[r2SCAN] Hg₃Ag intermetallic (Pmm2), using the Au₃Ag cell parameters: ⟨dNN⟩ = 2.866 Å, mean Hg-site bond distance (CN = 12) = 2.916 Å
[r2SCAN] ZrTi2SnS8 (C2/m), +1.5% shear strain between [010] and [001]: ⟨dNN⟩ = 2.467 Å, minimum first-shell coordination distance d_min of S = 2.444 Å, d_max from S to its first coordination shell = 2.576 Å
[HSE06] CdSnP₂ chalcopyrite, sheared by +5.4% between the [110] and [001] axes: ⟨dNN⟩ = 2.519 Å, minimum first-shell coordination distance d_min of P = 2.496 Å, d_max from P to its first coordination shell = 2.600 Å
[PBEsol] USSe (Pnma), +1.5% strain along [100], no Poisson relaxation: ⟨dNN⟩ = 2.792 Å, minimum first-shell coordination distance d_min of Se = 2.996 Å, d_max from Se to its first coordination shell = 3.576 Å
[r2SCAN] MoP (P-6m2), +2% biaxial strain in the (11-20) plane, other dimensions held: ⟨dNN⟩ = 2.484 Å, minimum first-shell coordination distance d_min of P = 2.484 Å, d_max from P to its first coordination shell = 2.496 Å
[r2SCAN] Ni3Sn4 (P-3m1), on the lattice of Ge3Sn4: ⟨dNN⟩ = 2.542 Å, mean Ni-site bond distance (CN = 6) = 2.584 Å
[r2SCAN+D3(BJ)] Hf₂Zr₃Se₄Te₆ (Cm), -4.5% strain along [100], no Poisson relaxation: ⟨dNN⟩ = 2.727 Å, minimum first-shell coordination distance d_min of Hf = 2.647 Å, d_max from Hf to its first coordination shell = 2.887 Å
[PBEsol] As₅P, free-standing 2D crystal, biaxial strain ε∥ = +0.75%: ⟨dNN⟩ = 2.417 Å, thickness between the outermost atoms = 2.581 Å, minimum first-shell coordination distance d_min of As = 2.337 Å, d_max from As to its first coordination shell = 2.503 Å
[r2SCAN] Cd₂Pb₂SbPAs₂ (P1), using the Mg₂Pb₂SbPAs₂ cell parameters: ⟨dNN⟩ = 2.638 Å, mean Cd-site bond distance (CN = 4) = 2.664 Å
[PBEsol] Ru₅Co₂Ni₅ intermetallic (C2/m), using the Fe₅Co₂Ni₅ cell parameters: ⟨dNN⟩ = 2.424 Å, mean Ru-site bond distance (CN = 12) = 2.483 Å
[PBEsol] Co3Al4 (I4/mmm), +1.5% biaxial strain in the (001) plane, other dimensions held: ⟨dNN⟩ = 2.448 Å, minimum first-shell coordination distance d_min of Co = 2.395 Å, d_max from Co to its first coordination shell = 3.036 Å
[PBEsol] hafnium titanium chromium nitride (Hf₂TiCrN₄) (Pmm2), ε_biax = +1.6% in the (100) plane, all other strains zero: ⟨dNN⟩ = 2.141 Å, minimum first-shell coordination distance d_min of N = 2.073 Å, d_max from N to its first coordination shell = 2.264 Å
[r2SCAN] Cd₂Ge₃O₈ (C2/m), +2.4% strain along [100], no Poisson relaxation: ⟨dNN⟩ = 1.946 Å, minimum first-shell coordination distance d_min of O = 1.869 Å, d_max from O to its first coordination shell = 2.023 Å
[HSE06] Ba₂ZnBi₂ intermetallic (Ibam), +2.4% strain along [010], no Poisson relaxation: ⟨dNN⟩ = 3.099 Å, minimum first-shell coordination distance d_min of Ba = 3.433 Å, d_max from Ba to its first coordination shell = 3.747 Å
[HSE06] In2Ga3P5 (Cm), +2.4% uniaxial strain along [010], other dimensions held: ⟨dNN⟩ = 2.415 Å, minimum first-shell coordination distance d_min of P = 2.369 Å, d_max from P to its first coordination shell = 2.557 Å
[PBEsol] MnRh₃Ga₂ intermetallic (P-3m1), ++−− spin pattern: ⟨dNN⟩ = 2.566 Å